DFT results

## EtNH2 adsorbed on α-cristobalite SiO2(101) with 4.9 single silanols per nm², coverage 0.61 × 10¹⁴ cm⁻², molecular state
r²SCAN+rVV10 results
Q_Bader(adsorbate), net: 0.11 e
adsorbate-induced shift of the vacuum level: -0.42 eV

## an isolated pair of neutral Al and Co atoms, lowest electronic state found, relative to the separate atoms
scalar-relativistic PBE0 results
remark: not checked against measurements
pair potential V(r) at r = 1.6 Å: 2.418 eV
pair potential V(r) at r = 1.8 Å: 0.052 eV
pair potential V(r) at r = 2 Å: -0.987 eV

## TiO2 (anatase, 8 f.u.) with Ti partially replaced by 1 Al and 1 V, lowest-energy configuration found, zero stress, space group P2, axes of the ideal anatase cell with a ≤ b
DFT-PBEsol results
remark: not checked against measurements; functionals disagree on whether it's polar; includes local shifts around the defects
mean Ti polar displacement ⟨u_a⟩: 0.002 Å
mean polar off-centring of titanium along the b axis: 0.002 Å
average polar displacement of Ti along c: 0.000 Å

## [Bi(H3SiO4)(H2O)7]2+ cation in aqueous media, dodecahedral, singlet, ligand bound by 1 O, protonated at O ×3; ligand, in any protonation state: silicate
ωB97M-V/SMD//B3LYP-D4 with 12 explicit outer waters results
net IAO charge on the outer-sphere waters: 0.50 e